DFT results

cubic ScAl [Pm-3m], free-standing (110) nanofilm (thickness 4.06 nm), 17-layer slab
functional: RPBE on rescaled r2SCAN geometries
electronic density of states at the Fermi energy, N(EF): 0.461 states/(eV atom)

cubic TaN [Fm-3m], free-standing (100) nanofilm (thickness 3.08 nm), 14-layer slab
functional: PBEsol + non-self-consistent spin-orbit coupling on rescaled r2SCAN geometries
remark: partly reconstructed from the ideal cut
electronic density of states at the Fermi energy, N(EF): 0.389 states/(eV atom)

Ru2Al3 [I4/mmm], free-standing 1.31 nm thick (110) film, 6 atomic layers
functional: PBEsol on rescaled r2SCAN geometries
electronic density of states at the Fermi energy, N(EF): 0.566 states/(eV atom)

cubic ZrN [Fm-3m], random distribution of S on the N sublattice, 2.9 defects per 100 lattice sites, i.e. 6% of the N sublattice
functional: r2SCAN on PBEsol geometries
electronic density of states at the Fermi energy, N(EF): 0.32 states/(eV atom)